Simulation summary

hexagonal SrCuP (P-6m2), neutral Cu_P center, 24 atoms per supercell; HSE12s; N(E) within ~0.4 eV of EF: 0.281 states/eV per atom
orthorhombic Ba3HfZrO7 (Cmcm); r2SCAN meta-GGA; enthalpy of formation: -3.57 eV atom⁻¹
6R-TaS2 (R3m); GGA-PBEsol; N(E) within ~0.4 eV of EF: 0.513 states/eV per atom
monoclinic Pb2Sn2SeTe3 (C2/m), (100) slab, 7.3 Å thick; r2SCAN meta-GGA; average nearest-neighbor distance: 2.995 Å; geometric slab thickness excluding atomic radii: 6.837 Å; shortest interatomic contact: 2.910 Å
hexagonal WCo5 (P-62m); GGA-PBEsol; enthalpy of formation: -0.01 eV atom⁻¹
delafossite YCuO2 (R-3m), Rh_Cu center, Rh doping level: 14.3%; GAM; total magnetic moment per cell: 2 μ_B
O3-NiO2, isolated sheet, 4-layer slab; rVV10; ionization energy: 8.12 eV
monoclinic GeSi4C2 (Cm), neutral Ge_i center, 42 atoms per supercell; DFT-LDA; N(E) within ~0.4 eV of EF: 0.165 states/eV per atom
hexagonal LuAgSn (P6_3mc); r2SCAN+SOC (remark: doubtful: it includes the strain energy of another functional's geometry); enthalpy of formation: -0.56 eV atom⁻¹
tetragonal CaRuCoSi2 (I-4m2), (100) slab, 6.0 Å thick; HSEsol; workfunction: 4.36 eV
tetragonal Pd3CuGa2 (P4/mmm); PET-OMat-S (machine-learned potential); enthalpy of formation: -0.48 eV atom⁻¹
tetragonal VMoRu (P4/nmm), (001) slab, 9.2 Å thick; SOGGA; N(E) within ~0.2 eV of EF: 0.792 states/eV per atom
orthorhombic La8Au6LiCu (Fmm2); PET-OMat-S (machine-learned potential); V/N: 27.7 Å³ per atom
orthorhombic ZrTi5Ga2C2 (Amm2); HSE06 hybrid DFT; enthalpy of formation: -0.77 eV atom⁻¹
Be2Zn2CdSSe4 (Imm2); HSE06 hybrid DFT; crystal density: 4.840 g/cm^3; average nearest-neighbor distance: 2.291 Å; lattice parameter a: 3.876 Å; lattice parameter b: 19.66 Å; c: 5.485 Å; average distance between Cd and its 4 nearest neighbours: 2.565 Å
IrCoCuAl, (110) thin film, thickness ~8 Å, Ni replacing the outermost Al atoms; GGA-PBEsol; magnetic moment per atom: 0.58 μ_B/atom